With HISS, we obtain for arsenic on the gallium site near the Al2O3/arsenic-terminated In0.5Ga0.5As(001) interface (interface 1 (Al2O3 on the upper As-terminated In0.5Ga0.5As(001) face), 5.5 Å into the In0.5Ga0.5As) (remark: one site in one model; shallow levels aren't counted) a preferred charge state in the p-type limit (Fermi level at the In0.5Ga0.5As VBM) of 2 e and a lowest-energy charge state with the Fermi level at the In0.5Ga0.5As CBM of 0.00 e.